Computed values

The complex formed by substitutional Nb on the Hf site and a N interstitial in m-HfO₂ (charge -1, spin 1/2, about C1 symmetry, nucleus: Hf with 7 O at 2.05 to 2.24 Å, 4.09 Å from the atom with the most spin) was studied in r2SCAN on HSE06 geometries (remark: this charge is never the stable one), where its net spin on the atom (in its Voronoi cell) equals 0.004 electrons.
Within DFT (r2SCAN), C on O's site in bixbyite In2O3 in Ia-3 (net spin 1 μB at charge +5 and 0 μB at charge +4, in a metastable form at charge +4) (remark: it has rearranged away from the named sites; one charge is never the lowest (negative U); the same atoms are lower as another defect; an unsure charge correction; this method missed its lab check) is found to have a transition level above valence band (+5/+4) of 0.67 eV and a transition level below conduction band (+5/+4) of 1.00 eV.